Calculated properties

trigonal CdHg2Te3 in P3m1, trigonal, neutral Li at an interstitial site (Li_i), 36-atom supercell by r2SCAN -> displacement d_max of the most displaced host atom 0.451 angstrom
CdF2 in P42/mnm, (110) surface, 10.8 Å film by WC -> E_vac − E_VBM 7.9 eV [measured: CdF2 (Fm-3m): ionisation energy 11.7 eV (photoemission threshold, UPS)]
monoclinic CdHg4Zn3Te8 in Cm, monoclinic, Sb-for-Hg substitution (Sb_Hg) (site 1 of 4), substitution level 1/12 by r2SCAN (remark: doubtful) -> substitutional energy 1.6 eV
tetragonal ScFeAl5 in P4/mmm, tetragonal, neutral antisite Sc on the Al sublattice (Sc_Al) (12-fold site), 28-atom supercell by PBEsol+DMFT -> max. long-lived d moment (PM state) 0.306 μ_B, largest instantaneous d-electron local moment 1.668 μ_B
Mg6CoNiO8 in P4/mmm, neutral Mg vacancy (site 3 of 3), 32-atom cell by PBEsol+U -> total magnetic moment per cell 11.99 μ_B, largest on-site spin moment 3.054 μ_B
tetragonal Ca2ZnSn in P4/mmm, tetragonal, neutral antisite Sn on the Zn sublattice (Sn_Zn), 32-atom supercell by PBEsol -> density of electronic states g(E) within roughly 0.4 eV on either side of the Fermi level 0.442 states/eV per atom
tetragonal Ba2YO3F in P4/nmm, tetragonal, Ca-for-Ba substitution (Ca_Ba) (5-fold site), substitution level 1/8 by r2SCAN+rVV10 -> substitutional energy 0.4 eV
trigonal BaSbAsO6 in P312, trigonal, neutral H at an interstitial site (H_i), supercell size: 27 atoms, reference: pure elements by SCAN+rVV10 (remark: doubtful: it includes the strain energy of another functional's geometry) -> energy of formation 1.0 eV
Cu7GaAl4 in P-1, neutral Al vacancy (next to 3 Al, 8 Cu and 1 Ga), 24-atom cell, from the pure elements by LDA (remark: doubtful: it includes the strain energy of another functional's geometry) -> energy of formation 1.2 eV
rhombohedral TaW2Mo2 in R-3m, rhombohedral by PET-OMat-S (machine-learned potential) -> mean atomic volume 16 Å³ per atom
cubic Sr2OsH6 in Fm-3m, cubic by HSE06 -> lattice parameter along the a axis 7.608 angstrom, volumetric mass density 5.604 g/cm³, mean nearest-neighbor separation 1.940 angstrom, minimum distance between any two atoms 1.724 angstrom
tetragonal MnAl in P4/mmm, tetragonal, (101) face, 10.7 Å slab by r2SCAN -> WF 4.7 eV